Calculated properties

| formula | system | functional | remark | result |
|---|---|---|---|---|
| Ta at the Σ7 (321)[-111] symmetric tilt grain boundary in fcc Cu | 1.05 solute atoms per nm² | PBEsol | the same calculation in r2SCAN missed its lab check | min. E_seg, E(most stable segregation site) − E(most stable site in bulk Cu) -0.79 eV |
| Co diffusion along the coincidence interface of Cu(001) with TiN(001) | matched at 13:9 surface cells, rotated by 33.7°, TiN strained by 1.5% and 1.5% | RPBE | the same calculation in r2SCAN missed its lab check; an idealized interface; may depend on the cell's width | E_seg relative to the most stable bulk Cu site (negative = bound) -0.48 eV |
| C diffusion along the coherent interface of Cu(111) with two sheets of h-BN | matched at 1:1 surface cells, rotated by 0°, BN strained by 0.7% and 0.7% | r2SCAN+rVV10 | the same calculation in r2SCAN missed its lab check; an idealized interface | E_seg relative to the most stable bulk Cu site (negative = bound) -0.27 eV |
| lateral Al transport along the coincidence interface of the (111) face of Cu with the Si-terminated (111) face of 3C-SiC | matched at 13:9 surface cells, rotated by 13.9°, SiC strained by -1.4% and -1.4% | RPBE | the same calculation in r2SCAN missed its lab check; an idealized interface | E_seg relative to the most stable bulk Cu site (negative = bound) 0.00 eV |
| Ag diffusion along the coincidence interface of Cu(111) with two sheets of graphene | matched at 12:13 surface cells, rotated by 16.1°, graphene strained by -1.5% and -1.5% | rev-vdW-DF2 | the same calculation in r2SCAN missed its lab check; an idealized interface | E_seg relative to the most stable bulk Cu site (negative = bound) -0.46 eV |
| N diffusion along the coincidence interface of Cu(111) with Ta-terminated trigonal Ta2N(0001) | matched at 13:9 surface cells, rotated by 13.9°, Ta2N strained by -1.2% and -1.2% | RPBE | the same calculation in r2SCAN missed its lab check; an idealized interface; some host atoms leave their sites in the lowest form | E_seg relative to the most stable bulk Cu site (negative = bound) -2.52 eV |
| diffusion of B along the Cu(111)–Ru(0001) coincidence boundary | matched at 13:12 surface cells, rotated by 16.1°, Ru strained by -2.7% and -2.7% | RPBE | the same calculation in r2SCAN missed its lab check; an idealized interface | E_seg relative to the most stable bulk Cu site (negative = bound) -1.74 eV |
| diffusion of C along the Cu(111)–Ti(0001) coincidence boundary | matched at 4:3 surface cells, rotated by 30°, Ti strained by -0.6% and -0.6% | RPBE | the same calculation in r2SCAN missed its lab check; an idealized interface; the defect probably lies lower away from the interface | E_seg relative to the most stable bulk Cu site (negative = bound) -2.15 eV |
| B diffusion along the coincidence interface of Cu(111) with bcc Ta(110) | matched at 14:10 surface cells, rotated by 10.2°, Ta strained by 3.1% and -2.7% | RPBE | the same calculation in r2SCAN missed its lab check; an idealized interface | E_seg relative to the most stable bulk Cu site (negative = bound) -1.80 eV |